According to LDA, the neutral Mg vacancy (VMg) in MgIn₂GeO₆ (R3) (40-site supercell, all Δμ = 0 relative to the elemental phases) (remark: doubtful: it includes the strain energy of another functional's geometry) has a formation energy of 9.37 eV.
At the BEEF-vdW level, neutral antisite Te on the S sublattice (TeS) (site 1 of 3) in ordered GaTe₀.₂₅S₀.₇₅ (P3m1) (32-site supercell, all Δμ = 0 relative to the elemental phases) (remark: doubtful: it includes the strain energy of another functional's geometry) shows a formation energy of 1.08 eV.
At the PBEsol level, a neutral B interstitial in Mg2IrCu3 (R-3m) (24-atom cell, from the pure elements) shows a formation energy of 0.96 eV.
At the PET-MAD-S 1.6 (machine-learned potential) level, the neutral C vacancy (VC) in TiTaCN (R3m) (28-site supercell, all Δμ = 0 relative to the elemental phases) shows a formation energy of 1.25 eV.
At the PET-OMAD-S (machine-learned potential) level, the neutral Ta vacancy (VTa) (11-fold site) in ordered Ta₅Ge₂.₅Si₀.₅ (F222) (32-site supercell, all Δμ = 0 relative to the elemental phases) shows a formation energy of 2.43 eV.
According to PBEsol, a neutral Ti interstitial (Tiᵢ) in In₂TiO₅ (Cmcm) (32-site supercell, all Δμ = 0 relative to the elemental phases) has a formation energy of -0.68 eV.
According to PET-OMAD-S (machine-learned potential), the neutral Si vacancy (VSi) (site 1 of 3) in Y₂Ni₃AlSi₄ (P-4m2) (30-site supercell, all Δμ = 0 relative to the elemental phases) has a formation energy of 2.37 eV.
According to HSE06, a neutral Zr interstitial (Zrᵢ) in MgZr₃Pt₂PdIn₂ (Cm) (27-site supercell, all Δμ = 0 relative to the elemental phases) (remark: doubtful: it includes the strain energy of another functional's geometry) has a formation energy of 3.53 eV.
At the r²SCAN+D4 level, the neutral O vacancy (VO) (site 1 of 3) in K₂S₂O₅ (P2₁/m) (36-site supercell, all Δμ = 0 relative to the elemental phases) (remark: doubtful: it includes the strain energy of another functional's geometry) shows a formation energy of 2.91 eV.
According to BLYP, the neutral Ge vacancy (VGe) (site 3 of 4) in ordered Sn₀.₅Si₂.₅Ge₂C (P3m1) (36-site supercell, all Δμ = 0 relative to the elemental phases) (remark: doubtful: it includes the strain energy of another functional's geometry) has a formation energy of 0.71 eV.
At the PBEsol level, the neutral F vacancy (VF) (site 4 of 4) in GaF₃ (Cmcm) (24-atom simulation cell, Ga-rich chemical potentials) shows a formation energy of 1.88 eV.
According to MACE-MPA-0 (machine-learned potential), the neutral In vacancy (VIn) (site 1 of 4) in In₂GaP₂As (Cm) (36-site supercell, all Δμ = 0 relative to the elemental phases) has a formation energy of 2.57 eV.
At the PBEsol level, the neutral O vacancy (VO) (site 1 of 2) in ordered Cs₀.₅Rb₀.₅LaO₂ (P-6m2) (32-site supercell, all Δμ = 0 relative to the elemental phases) shows a formation energy of 6.45 eV.
At the MACE-MPA-0 (machine-learned potential) level, a neutral Ca interstitial (Caᵢ) in Ca₂ZnSn (P4/mmm) (32-site supercell, all Δμ = 0 relative to the elemental phases) (remark: doubtful) shows a formation energy of 1.12 eV.
According to r²SCAN+SOC, a neutral C interstitial (Cᵢ) in Zr₄InSiC₂ (P-6m2) (32-site supercell, all Δμ = 0 relative to the elemental phases) has a formation energy of 0.45 eV.
According to PBEsol, neutral antisite C on the S sublattice (CS) in Y₄CNS₂ (P-3m1) (32-site supercell, all Δμ = 0 relative to the elemental phases) (remark: doubtful) has a formation energy of 5.31 eV.
At the MACE-MPA-0 (machine-learned potential) level, a neutral S vacancy (4-fold site) in CdSn2S3 (Imm2) (30-atom cell, from the pure elements) (remark: doubtful: it includes the strain energy of another functional's geometry) shows a formation energy of 1.86 eV.
At the HSE06 level, the neutral C vacancy (VC) (site 4 of 4) in Si₈C₇Ge (Amm2) (32-site supercell, all Δμ = 0 relative to the elemental phases) (remark: doubtful: it includes the strain energy of another functional's geometry) shows a formation energy of 2.61 eV.
At the r²SCAN+rVV10 level, neutral B in an interstitial position (Bᵢ) in Ta₃Cr (P4/mmm) (32-atom simulation cell, Cr-rich chemical potentials) shows a formation energy of -0.25 eV.
At the SevenNet-l3i5 (machine-learned potential) level, the neutral Ga vacancy (VGa) in CaYPd₄Ga₂ (P-6m2) (32-site supercell, all Δμ = 0 relative to the elemental phases) shows a formation energy of 1.82 eV.
According to r2SCAN, neutral antisite La on the Rh sublattice (LaRh) (site 2 of 3) in La₂Rh₄AgSb₃ (P-4m2) (30-site supercell, all Δμ = 0 relative to the elemental phases) has a formation energy of 1.76 eV.
According to PBEsol, the neutral C vacancy (VC) (site 3 of 3) in Zr₈C₃N₅ (Cm) (48-site supercell, all Δμ = 0 relative to the elemental phases) has a formation energy of 1.24 eV.
At the HSE06 level, neutral Cu in an interstitial position (Cuᵢ) in La₃MoO₆ (R-3) (40-site supercell, all Δμ = 0 relative to the elemental phases) (remark: not the ground state; doubtful: two programs disagree under PBEsol) shows a formation energy of 3.61 eV.
According to PBEsol, the neutral S vacancy (VS) (site 2 of 2) in Y₈CSe₃S₄ (R-3m) (32-site supercell, all Δμ = 0 relative to the elemental phases) has a formation energy of 4.51 eV.